Task: estimate the GGA-PBEsol result for the band of the bend of OH bonded to Si (one mode per cell) at the reacting site after the step O-H* + HfCl4 → O-HfCl3* + HCl on Si(100)-(2×1), with one OH and one H on each dimer, and every OH on the same side of the row (1.2 nm² cell) (remark: not checked against measurements; the product may have lower forms).
Answer: IR intensity per cell with the field normal to the surface 16 km/mol

Q: What does HSE give for As at the Al position in α-aluminum(III) oxide (space group R-3c) (charge -3, spin 1/2, about C1 symmetry, nucleus: O with 3 Al at 1.77 to 1.91 Å and 1 As at 2.01 Å, 2.01 Å from the atom with the most spin) (remark: this charge is never the stable one)?
A: The ¹⁷O principal hyperfine coupling constant (smallest in magnitude) is -17.9 MHz, the principal component of A(¹⁷O) with the second-largest magnitude is -19.3 MHz, the ¹⁷O principal hyperfine coupling constant (largest in magnitude) is -42.3 MHz and the core spin-polarisation contribution to A$_{iso}$(¹⁷O) is 5.08 MHz.

Task: estimate the HSE result for Fe at the Si position in 4H-carborundum (space group P6$_{3}$mc) (4H polytype, charge +1, spin 3/2, on the hexagonal site of Si, about C3v symmetry) (remark: the ground state is unsure).
Answer: integrated spin density summed over all C sites -0.48 electrons, integrated spin density summed over all Fe sites 3.29 electrons and integrated spin density summed over all Si sites 0.19 electrons

Q: What does r2SCAN-D4/SMD//B3LYP-D4 give for the rupture of the Si–N linkage of SiF$_{3}$-NHSiH$_{3}$, a molecular model of silicon nitride, by HF together with acetic acid in aqueous medium (3 further explicit waters, etchant at 1 mol/L, its parts already together, associative path) (remark: this method missed its lab check)?
A: The Gibbs energy ΔG at 25 °C of the third intermediate (an adduct) referenced to infinitely separated reactants is -55.0 kJ mol⁻¹, the ΔG‡ of TS4 measured from the separated reactants at 25 °C (Si–N scission and H transfer) is -18.1 kJ mol⁻¹ and the free energy of the product complex with respect to the isolated reactants at 25 °C is -65.8 kJ mol⁻¹.

Task: estimate the r2SCAN-D4//PBE0-D3(BJ) result for the gas-phase reaction SiH3(NsBu2) + HF → SiH3F + HNsBu2 (remark: not checked against measurements).
Answer: reaction enthalpy at 298 K -89.1 kJ mol⁻¹

Q: What does r2SCAN+rVV10 give for Al_2 on the (101) face of α-cristobalite SiO$_{2}$, single silanol number 4.9 OH/nm² (lowest form found, unreacted with the surface) (remark: this method missed its lab check)?
A: The cluster binding energy per atom vs. separated adatoms on the surface (positive = bound) is 0.56 eV, the dissociation energy for loss of one atom as an isolated adatom is 1.12 eV, the formation energy per atom with respect to bulk metal is 2.46 eV and the average energy per atom needed to remove all atoms of the cluster from the surface to vacuum as free atoms is 1.28 eV.

Q: What does ωB97M-V//ωB97X-D3(BJ) give for the gas-phase dissociation InCl2(dmp)⁺ → InCl2 + dmp⁺ (rearranged) (dmp: 3-dimethylaminopropyl) (remark: not checked against measurements)?
A: The D(0 K) is 0.15 eV.

Task: estimate the B2GP-PLYP-D3(BJ)//ωB97X-D3(BJ) result for the gas-phase dissociative ionization e⁻ + SiH(NSi2H6) → SiH + NSi2H6⁺ (rearranged) + 2 e⁻ (remark: not checked against measurements).
Answer: 0 K thermochemical limit for the reaction 10.38 eV

Q: What does r2SCAN-D4/SMD//B3LYP-D4 with no outer waters give for [Ca(H$_{2}$O)$_{9}$]²⁺(aq) + Cl⁻(aq) ⇌ [CaCl(H$_{2}$O)$_{6}$]⁺(aq) + 3 H$_{2}$O (remark: the same calculation in ωB97M-V/SMD missed its lab check; the method's mean absolute error on like measurements is 8.8 log units)?
A: The log10 of the complex formation constant at 25 °C is 7.4.

Q: What does rev-vdW-DF2 give for one tungsten atom incorporated on the titanium sublattice of Ti$_{5}$Si$_{3}$ at 3.8 Å below the Si/Ti-terminated (0001) face (remark: this method missed its lab check on pure metals; not fully relaxed)?
A: The substitution energy E$_{sub}$ (W on the Ti site, elemental solid reference states) is 0.57 eV.

Task: estimate the transition-state theory on ωB97M-V//r2SCAN+rVV10 result for acetylacetone (enol) adsorbed on amorphous MoO3 with 4.1 OH per nm² (a model of molybdenum's native oxide) (1.46 nm² cell, gas at 10 Pa) (remark: not checked against measurements; a structure isn't fully relaxed; one patch of a glass that a learned potential made).
Answer: log10 of the equilibrium fractional coverage by the intact molecule at 250 °C, ignoring reactions -5.8

Q: What does HSE give for an O vacancy (charge +1; the missing O was bonded to 2 In and 1 Ga; nearest metals In at 2.0 Å, In at 2.2 Å, Ga at 2.8 Å, Zn at 3.8 Å and Zn at 4.0 Å) in amorphous InGaZnO4 of low density (5.53 g/cm³) (remark: not checked against measurements; a learned potential made the glass)?
A: The energy of charge state q minus the mean energy of states q−1 and q+1 (q is never stable when positive) is 0.92 eV.

Task: estimate the transition-state theory on rev-vdW-DF2//r2SCAN+rVV10 result for the reaction [C2H5O]* + Ru(EtCp)2 → EtCp* + [C2H5O]Ru(EtCp) (Ru(EtCp)2 = bis(ethylcyclopentadienyl)ruthenium) at a full inhibitor layer of ethanol (bound by EtOH + OH* → C2H5O* + H2O; 5.6 per nm²), less one molecule per cell, on Cu$_{2}$O(100) with 5.6 bridging OH per 100 Å² (model for the native oxide on copper) (1.43 nm² cell, gas at 10 Pa) (remark: not checked against measurements; from a constrained structure, not a true saddle; with estimated vibrations).
Answer: base-10 logarithm of the unimolecular rate constant from the adsorbed state in s⁻¹ at 250 °C -31.8

Task: estimate the ωB97M-V//PBE0-D3(BJ) result for the gas-phase reaction BMe2(NH2) → BMe2 + NH2 (remark: not checked against measurements).
Answer: bond dissociation enthalpy, ΔH_298 575.2 kJ mol⁻¹, Gibbs free energy of reaction at 298 K and 1 bar 522 kJ mol⁻¹, Gibbs free energy of reaction at 500 K and 1 bar 485 kJ mol⁻¹ and Gibbs free energy of reaction at 700 K and 1 bar 448 kJ mol⁻¹

Q: What does optB88-vdW//rev-vdW-DF2 give for Cl adatom on Rh(211) precovered with 23.4 Si atoms per nm² (1.07 nm² cell) (remark: the same calculation in rev-vdW-DF2 missed its lab check on clean surfaces; the surface itself rearranges; the layer rearranges into a lower form than its reference; an adsorbed state may be short-lived; the layer has a lower arrangement that the search missed)?
A: The E$_{ads}$ (negative if bound) is -3.44 eV and the adsorption energy difference from the bare surface (positive if weaker) is 0.40 eV.

Q: What does PBEsol on r2SCAN geometries give for Co on N's site in TiN (space group Fm-3m) (remark: not checked against measurements)?
A: The Co impurity formation energy, referenced to bulk Co and N$_{2}$ is 5.78 eV.

Task: estimate the PBEsol on HSE06 geometries result for the C interstitial in monoclinic hafnium(IV) oxide (space group P2$_{1}$/c) (charge +3, spin 1/2, about C1 symmetry) (remark: this charge is never the stable one).
Answer: integrated spin density summed over all C sites 0.54 electrons, integrated spin density summed over all Hf sites 0.06 electrons and integrated spin density summed over all O sites 0.40 electrons

Q: What does PBEsol + Landauer transport give for Mo at the Σ11 (113)[1-10] symmetric tilt grain boundary in fcc Cu (substituting for Cu, 1.18 solute atoms per nm²) (remark: the same calculation in r2SCAN missed its lab check on pure metals' clean boundaries; what a magnetic solute adds depends strongly on the functional; the functionals differ on the solute's moment; may not be converged; its magnetic state is unsure)?
A: The spin-up specific resistance is 0.910 fΩ m² and the spin-resolved specific resistance (spin down) is 0.910 fΩ m².

Q: What does harmonic transition-state theory on RPBE//rev-vdW-DF2 give for the decomposition of chemisorbed or physisorbed CH$_{3}$NH to surface-bound CH$_{3}$N and H on Ni/Si-terminated NiSi(111)?
A: The log10(k$_{f}$/s⁻¹) at 200 °C is 3.4, the log10(k$_{f}$/s⁻¹) at 300 °C is 4.9, the log10(k$_{f}$/s⁻¹) at 400 °C is 5.9 and the log10 of the reverse rate constant in s⁻¹ at 300 °C, per site at unit coverages is 4.2.

Task: estimate the PBEsol ΔSCF on r2SCAN+rVV10 geometries result for a C atom (in CH3; bonded to 3 H, and to Ir of the surface; one of 2 alike) of reacted InMe3 (split into CH3In (on Ir) and 2 × CH3 (on Ir)) on Ir(111)-(2×2) with 0.25 ML of O in fcc sites (coverage 0.98 per nm²) (remark: its lab check passed, but had no case like this; other products may be lower).
Answer: Fermi-referenced C 1s XPS binding energy calibrated to a single measured peak 282.94 eV

Q: What does HSE give for missing O atom near the interface of a GeO$_{2}$ film on Ge(001) (0.1 Å into the amorphous GeO2 from interface 2, at a site bonded to 2 Ge) (remark: one site in one model; this method missed its lab check)?
A: The isotropic part of the 73Ge hyperfine tensor at the atom with the largest spin, charge state -1 is -658.3 MHz.

Task: estimate the r2SCAN+rVV10 result for the reaction SiH3CH3(g) → SiH2CH3* + H* (dissociative adsorption; SiH2CH3 goes to the Ge atom and H to the Si atom) at two bonded surface atoms (bare Si and bare Ge) on Si(110) surface with its remaining dangling bonds terminated by H (1.25 nm² cell).
Answer: d(Si–Ge) at the TS (bond formed) 2.93 Å, d(H–Si) at the TS (bond formed) 1.57 Å, transition-state interatomic distance of the Si–H bond broken in the reaction 1.84 Å and lower-bound estimate of the transition structure's imaginary frequency 197 cm^-1

Task: estimate the RPBE//r2SCAN+rVV10 result for the reaction Ru(EtCp)2 → Ru(EtCp)* + EtCp* (dissociative adsorption) on Ru(0001)-(2×2)-O surface (0.25 ML, hcp sites) (1.01 nm² cell) (remark: r2SCAN+rVV10 missed its lab check on barriers).
Answer: transition-state energy relative to the adsorbed state 1.70 eV, energy of the transition state above the separated reactants 2.21 eV, reverse barrier height E$_{b}$,rev 0.30 eV and overall reaction barrier, maximum energy rise from any state to a subsequent state 2.21 eV

Q: What does ωB97X-D3(BJ) give for gaseous NbCl4(SMe) (name: tetrachloro(methanethiolato)niobium)?
A: The energy of zero-point vibrations is 1.242 eV.